DFT results

formula & space group & system & functional & remark & result \\
\hline
bulk solid phase of YF$_{3}$ & Pnma & etch reaction YF3(s) + 2 PMe3(g) → YF3(PMe3)2(g) & ωB97M-V//r2SCAN+rVV10 & only r2SCAN+rVV10 has a lab check's verdict & overall reaction energy per atom removed 2.81 eV \\
α-aluminum oxide & - & substitutional Mo impurity at the Al site (Mo$_{Al}$), net spin 1 μB at charge +2 and 2 μB at charge +1 & DD-r2SCAN & such values missed their lab check & relaxation energy (charge +2, from the geometry of charge +1) 1.25 eV; Huang Rhys factor (charge +2, from the geometry of charge +1) 15; effective phonon energy (charge +2, along the +2/+1 configuration coordinate) 74 meV; relaxation energy (charge +1, from the geometry of charge +2) 1.30 eV; Huang Rhys factor (charge +1, from the geometry of charge +2) 17; effective phonon energy (charge +1, along the +2/+1 configuration coordinate) 70 meV \\